Calculated properties

RPBE-D3//r2SCAN+rVV10 run on Et2O adsorbed on α-cristobalite SiO2(101) with 4.9 single silanols per nm², coverage 0.61 × 10¹⁴ cm⁻², molecular state (remark: the same calculation in r2SCAN+rVV10 missed its lab check) finished: E_ads (negative for stable adsorption) = -0.72 eV
rev-vdW-DF2//r2SCAN+rVV10 run on phenol adsorbed on Si(100)-(2×1), with one H on each dimer atom, coverage 0.85 × 10¹⁴ cm⁻², molecular state (remark: not checked against measurements) finished: E_ads (negative for stable adsorption) = -0.35 eV
rev-vdW-DF2//r2SCAN+rVV10 run on CF adsorbed on OH-terminated amorphous HfO2 (6.7 OH nm⁻²), coverage 0.84 × 10¹⁴ cm⁻², molecular state (remark: not checked against measurements; one small patch, and a learned potential made the glass; at best metastable, as a reacted form is lower in r2SCAN+rVV10; a bond of the surface opens) finished: E_ads (negative for stable adsorption) = -2.47 eV
rev-vdW-DF2//r2SCAN+rVV10 run on (3-dimethylaminopropyl)dimethylindium adsorbed on hydroxylated α-Al2O3(0001), with 15.3 bridging OH per nm², coverage 0.73 × 10¹⁴ cm⁻², molecular state (remark: not checked against measurements) finished: E_ads (negative for stable adsorption) = -0.64 eV
vdW-DF2 run on CF4 on H-covered Ru(0001) (θ_H = 1 ML, fcc hollows), coverage 0.99 × 10¹⁴ cm⁻², molecular state (remark: not checked against measurements) finished: E_ads (negative for stable adsorption) = -0.18 eV
RPBE//rev-vdW-DF2 run on HCOOH on F-precovered Mo(110) (10.7 F/nm²), lateral cell area: 1.12 nm² (remark: the same calculation in rev-vdW-DF2 missed its lab check on clean surfaces; the layer rearranges into a higher form than its reference, and a lower one may exist; the layer has a lower arrangement that the search missed) finished: adsorption energy (negative values indicate binding) = -0.36 eV, adsorption energy difference from the bare surface (positive if weaker) = 0.31 eV